## amorphous InGaZnO4 of low density (4.75 g/cm³), O atom (bonded to 2 Ga and 1 Zn; 3.14 Å from the defect) at an O vacancy (charge 0; the missing O was bonded to 1 In, 1 Ga and 1 Zn; nearest metals In at 1.5 Å, Zn at 1.7 Å, Ga at 2.7 Å, Zn at 2.9 Å and Zn at 3.5 Å)
r2SCAN results
remark: such values missed their lab check; a learned potential made the glass; includes a lasting rearrangement of the glass
¹⁷O quadrupolar coupling constant C_Q: 4.64 MHz
electric-field-gradient (EFG) asymmetry η: 0.44